Computed values

compound, symmetry, case, functional, remark, highest optical phonon frequency at Γ [cm⁻¹]
ordered Rb0.5K0.5O, No. 15, uniaxially strained by +0.75% along [001], PBEsol, without LO-TO splitting, 844
Zr2Co2Ag, No. 71, -, HSEsol, without LO-TO splitting, 310
AgGaTe2, R3m, -, PET-OMat-S (machine-learned potential), without LO-TO splitting, 201
Ba2ScBiO6, No. 148, -, optPBE-vdW, without LO-TO splitting, 665
Zr4P2Se3S, Pm, "-2.25% uniaxial strain along [100], other dimensions held", r2SCAN+D3(BJ), without LO-TO splitting, 391
In3Ga2P4As, Imm2, "-1.5% biaxial strain in the (001) plane, other dimensions held", PBEsol, without LO-TO splitting, 357
ordered Sn0.5Ge0.5O, No. 99, (001) plane strained biaxially by -3%, LDA, without LO-TO splitting, 544
ordered GaP0.8Sb0.2, No. 160, -, SevenNet-0 (machine-learned potential), without LO-TO splitting, 340
CoGe2, Cmce, +3% biaxial strain in the (100) plane, PET-MAD-S 1.6 (machine-learned potential), without LO-TO splitting, 260
ordered Mg0.4Cd0.6Se0.4Te0.6, No. 44, P = 2 GPa, r²SCAN, without LO-TO splitting, 304
GaAl2N2P, No. 4, -, r²SCAN, without LO-TO splitting, 679
Lu3CuO6, No. 2, -, PBEsol, without LO-TO splitting, 633
SiSSe, No. 46, (010) plane strained biaxially by -1%, r2SCAN+D3(BJ), without LO-TO splitting, 595
ZrSn2Ga, No. 139, -, PET-OMAD-S (machine-learned potential), without LO-TO splitting, 176
Al4P3As, I-42m, -1.2% uniaxial strain along [001], r²SCAN, without LO-TO splitting, 437
K2Zn2AsSb, P-6m2, -, GAM, without LO-TO splitting, 193
Mg2KInS4, No. 121, -, r²SCAN, without LO-TO splitting, 333
In2ScAlO6, No. 148, -, PBEsol, without LO-TO splitting, 665
CaZr2Pt2, I4/mmm, -, PBEsol, without LO-TO splitting, 232
In2GaAsSb2, No. 8, -, PET-OMat-S (machine-learned potential), without LO-TO splitting, 148
Ti3VC2Ge2, No. 156, -, PBEsol, without LO-TO splitting, 659
orthorhombic LaScO3, Pnma, "+1.6% biaxial strain in the (001) plane, other dimensions held", r²SCAN, without LO-TO splitting, 637
Rb2NaAgTiSe4, No. 21, -, r²SCAN, without LO-TO splitting, 332
Hf2MoIn, P4/mmm, at 6 GPa, PBEsol, without LO-TO splitting, 206
Ti3Pt, Pm-3n, -2% biaxial strain in the (111) plane, MEAM (force field), without LO-TO splitting, 378
Mo2RuAl3, No. 194, -, PBEsol, without LO-TO splitting, 566
VWS4, Amm2, -, rVV10, without LO-TO splitting, 410
Ti6InBi, No. 187, -, MACE-MPA-0 (machine-learned potential), without LO-TO splitting, 194
ordered Sc3Au2Al0.5In0.5, No. 139, -, PET-OMat-S (machine-learned potential), without LO-TO splitting, 269
PdAg7, No. 225, -, r²SCAN, without LO-TO splitting, 176
TiAlSe, No. 129, -, HSE06, without LO-TO splitting, 434
MgPb5ZnTe7, No. 160, -, MACE-MPA-0 (machine-learned potential), without LO-TO splitting, 239